Compound; Space group; Case; Theory; Remark; Result
TiSi2; Cmcm; dissolved Cr, rich limits set by the pure elements or spontaneous vacancies, ignoring other compounds; optB86b-vdW on r2SCAN geometries; "the same calculation in r2SCAN missed its lab check; this route is in doubt"; "activation energy for Ti-vacancy-mediated diffusion at equilibrium under Ti-rich conditions, referenced to the most stable site 8.83 eV; equilibrium activation energy for diffusion by the Ti vacancy mechanism, relative to its most stable site (Si-rich limit) 5.52 eV"
one adsorbed Au atom on the bare (110) surface of GaAs; -; -; PBEsol; the same calculation in r2SCAN+rVV10 missed its lab check on metal adatoms; adatom binding energy relative to the free atom (negative = bound) -2.506 eV
O2 adsorbed on GaN(10-10), with one F on each top Ga and one H on each top N; -; coverage 1.01 per nm², reacted: split into NOH (with NH from the surface, unbound) and O (on Ga), 1 O-O bond opened; HSE06-D3//r2SCAN+rVV10; "not checked against measurements; other products may be lower"; ΔE_ads, reactive, from the gas phase (exothermic < 0) -0.97 eV
Al substituted for Si at the coincidence heterointerface between (110)-oriented tetragonal MoSi2 and (110)-oriented bcc Ta; -; interfacial solute density of one atom per 1.06 nm², 3:7 surface cells in coincidence at 24.7°, tantalum layer strained by 1.4% and -3.1%; RPBE; "the same calculation in r2SCAN missed its lab check; an idealized interface, with no sites tried inside the Ta; the conductor would break within itself first"; free-surface minus interface segregation energy per solute atom (Rice-Wang, negative = embrittling), with the solute on the MoSi2 fracture surface -0.40 eV
wurtzite ZnO(0001) capacitor with shorted WSi2(110) electrodes; -; 8 cation planes thick, tetragonal WSi2 strained to fit the film, abrupt single-domain model, planes counted from the interface that the polarization points away from; r2SCAN+rVV10; "not checked against measurements; the electrode is strained by up to 5.8%"; "mean cation Bader charge q_Bader in cation plane 7 1.26 e; mean cation Bader charge q_Bader in cation plane 8 1.00 e"
amorphous indium gallium zinc oxide with an atomic ratio of In:Ga:Zn = 5:1:3; -; "O atom (bonded to 3 In and 1 Zn; 2.47 Å from the defect) at an O vacancy holding one H (charge +1; as H on metal; the missing O was bonded to 3 In and 1 Zn; nearest metals Zn at 1.9 Å, In at 2.1 Å, In at 2.2 Å, In at 2.8 Å and Zn at 3.0 Å)"; r²SCAN; "such values missed their lab check; a learned potential made the glass"; "¹⁷O quadrupole coupling C_Q (eQV_zz/h) 4.22 MHz; electric field gradient asymmetry parameter 0.09"
c-BN; -; Rh-on-B substitution; HSE06; -; FWHM at 300 K of the luminescence from hole capture by a centre of charge -1 0.57 eV
elementary step Si3H8* → SiH3SiHSiH3* + H* on tetragonal WSi2(112) (Si termination) with CO pre-adsorbed at 9.6 per nm²; -; 1.24 nm² surface supercell; rev-vdW-DF2; "this method missed its lab check on clean surfaces' barriers; the layer has a lower arrangement that the search missed; the surface itself rearranges; counts from the reactant's rearranged layer; the top may be too high, as its layer is in a higher form than the reactant's; the search may have missed a lower arrangement of the layer; may include a further rebuilding of the surface; the layer is metastable; the top lies below the separated reactants or products"; "E_a,app (from the gas-phase reactant) 0.95 eV; change in transition-state energy from the clean surface, with both energies relative to the gas 1.19 eV"
sublimation 1/2 Ga2(C4H11OSi)2(CH2SiMe3)4(s) → GaC12H33OSi3(g) (C4H11OSi has SMILES C[Si](C)(C)C[O-], CH2SiMe3 has SMILES C[Si](C)(C)[CH2-]); -; molecular solid, P-1, 2 f.u. per primitive cell; rev-vdW-DF2; this method missed its lab check on differences between like compounds; ΔZPVE (solid → vapor) -6.1 kJ mol⁻¹
β-Si3N4(0001) with respective NH2 and NH surface densities of 6.0 and 6.0 nm⁻²; -; "reaction N-Si(SiCl3)Cl2* + NH2 → N-Si(SiCl3)Cl(NH2)* + Cl (ligand's substitution by a radical; following N-H* + Si2Cl6 → N-Si(SiCl3)Cl2* + HCl; the grafted Si is bonded to one NH of the surface; SiCl3 = trichlorosilyl), 1.50 nm² surface cell"; HSE06-D3(BJ)//r2SCAN+rVV10; -; "calculated thin-slab band gap with surface states for the starting surface 4.24 eV; highest occupied orbital energy E_HOMO of the unreacted slab (vacuum level at zero) -5.58 eV; E_LUMO − E_vac of the slab before reaction -1.34 eV; calculated E_LUMO − E_HOMO of the thin slab in the TS configuration (surface states counted) 2.26 eV; calculated energy gap of the reacted thin slab including surface states once any gaseous product has left 4.38 eV; slab HOMO energy vs. vacuum after reaction (any gas-phase product removed) -5.54 eV"
the reaction Mo((CH3)3CN)2Cl2* → Mo(CH3C(CH2)(CH3)N)((CH3)3CN)Cl2* + H* on Mo(110) precovered with 14.3 Al per nm²; -; 1.75 nm² cell; harmonic transition-state theory on r2SCAN+rVV10//rev-vdW-DF2; "the same calculation in rev-vdW-DF2 missed its lab check on clean surfaces' barriers; may be too fast, as any rise to the separated fragments isn't counted"; log10 of the reactive sticking coefficient at 300 °C 0.0
amorphous InZnO_x (In/Zn = 1/5); -; "O atom (bonded to 4 Zn; 2.61 Å from the defect) at an O vacancy with one H 2.3 Å away (charge -1; as H on metal; the missing O was bonded to 1 In and 4 Zn; the metals nearest to the vacant site are Zn at 1.5 Å, Zn at 1.7 Å, Zn at 2.0 Å, Zn at 2.4 Å and In at 2.4 Å)"; r²SCAN; "not checked against measurements; a learned potential made the glass; it may ionize in a larger cell; metals trap two of the electrons, and in HSE06 such forms are almost never as stable as charge +1; without the cell's charged background, about 0.2 eV higher per unit of positive charge; with the core hole its sign may differ"; "O 1s binding energy shift in the initial-state approximation, relative to the O mean in the pristine film -0.36 eV; initial-state oxygen 1s core-electron binding energy minus that of the same atom without the defect -0.19 eV"
zincblende CdS; -; Bi-on-S substitution; HSE06; "a further charge may be stable; not checked against measurements"; lowest value of q among the stable charge states -1 e
hydroxylated m-HfO2(001) with 7.6 bridging OH/nm²; -; "band of the antisymmetric Hf-O stretch of O bonded to three Hf (the 2nd highest in wavenumber of 3 such; one mode per cell) at the reacting site before the step O-H* + (O)2HfCl2* → (O)3HfCl* + HCl (earlier: HfCl4 binds at O-H and loses Cl as HCl, then the grafted group loses Cl as HCl to another O-H; one surface proton had also moved), 1.1 nm² supercell"; r2SCAN+rVV10; such values missed their lab check in r2SCAN+rVV10; "harmonic frequency ω 644 1/cm; harmonic frequency with H replaced by D 648 1/cm"
interstitial H near the interface of amorphous Al2O3 on ZnO(11-20); -; 2.7 Å into the amorphous Al2O3 from interface 1, bonded to 1 O at charge +1, bonded to 2 Al at charge -1, Fermi level at the VBM of ZnO, against H2 molecules; HSE06; "one site in one model; not checked against measurements"; defect formation energy in charge state -1 3.76 eV
Ru(0001), with a quarter layer of O in hcp hollows (2×2); -; "surface Ru atom (bonded to O and 9 Ru, and to Br of the adsorbate; 1.1 Å below the adsorbate-free surface's top heavy atom; one of 3 alike) beside reacted TiBr4 (split into Br3Ti (on O and Ru) and Br (on Ru)), coverage 0.99 per nm²"; PBEsol ΔSCF on r2SCAN+rVV10 geometries; "its lab check passed, but had no case like this; other products may be lower"; "Ru 3d5/2 core-level binding energy relative to E_F (calibrated against one experimental peak) 280.18 eV; XPS chemical shift of Ru 3d5/2 from the substrate component 0.19 eV"